{"compound": "TiCoIrGe", "space_group": "I-4m2, No. 119", "method": "r²SCAN", "plasma energy ħω_p [eV]": 2.44, "rms electron group velocity at EF [×10⁵ m/s]": 4.70, "product of electrical resistivity ρ and carrier mean free path λ [×10⁻¹⁶ Ω m²]": 41.4, "ħω_p,min [eV]": 1.64, "largest intraband plasma frequency [eV]": 3.53, "product of resistivity and electron mean free path along the most favourable axis [×10⁻¹⁶ Ω m²]": 20.7}